With r²SCAN+D3(BJ), we obtain for neutral v_Te (site 1 of 3) in monoclinic Ga8Te3Se4S (Pm, No. 6) (simulation box of 32 atoms) a mean outward shift of the defect site's first shell of neighbours of -0.158 Å and a largest shift of a host atom of 0.491 Å.